Computed values

crystal & system & functional & κ_L,a [W/(m·K)] & b-axis lattice thermal conductivity [W/(m·K)] & κ_lat (c axis) [W/(m·K)] \\
\hline
CaIrO3-type sodium trifluorozincate & at 300 K & r2SCAN & 3.7 & 1.7 & 3.0 \\